First-principles data

[DFT-PBEsol] Mg7La (#123), +2% biaxial strain in the (001) plane: DOS at EF = 0.567 states/eV per atom, E(ε) − E(0) = 3.090 meV atom⁻¹, average of the two in-plane principal stresses (tension taken as positive) = 0.974 GPa
[DFT-PBEsol] Ta4C3N (Fmm2), +3.38% shear strain between [100] and [010]: DOS at EF = 0.612 states/eV per atom, E(ε) − E(0) = 5.294 meV atom⁻¹, shear component of the stress tensor = 4.506 GPa